DD-PBE0 on HSE06 geometries predicts that substitutional Fe (FeC) in C (Fd-3m) (charge +1, spin 1/2, about D2d symmetry, nucleus: C with 4 C at 1.54 Å, 3.56 Å from the atom with the most spin, mean of 4 alike) has a carbon-13 contact hyperfine coupling of 0.24 MHz, a dipolar ¹³C hyperfine coupling constant T (A∥ = a<sub>iso</sub> + 2T) of 0.50 MHz and an atomic spin population (Voronoi partitioning) of 0.000 electrons. PBEsol on HSE06 geometries predicts that Mg on Si's site next to interstitial C in 4H-SiC (P63mc) (4H polytype, charge -1, spin 1/2, on the quasi-cubic site of Si, about Cs symmetry, nucleus: C with 1 C at 1.27 Å, 2 Si at 1.79 to 1.95 Å and 1 Mg at 2.22 Å, part of the defect and with the most spin, mean of 2 alike) has a carbon-13 contact hyperfine coupling of 75.5 MHz, a dipolar ¹³C hyperfine coupling constant T (A∥ = a<sub>iso</sub> + 2T) of 23.9 MHz and an atomic spin population (Voronoi partitioning) of 0.252 electrons.